First-principles data

According to DFT (r2SCAN), Ag2 Cl6 Lu1 Na1 (space group R3) (at 6 GPa) (remark: doubtful) has a hole mass (harmonic mean over directions) of 2.750 m_e.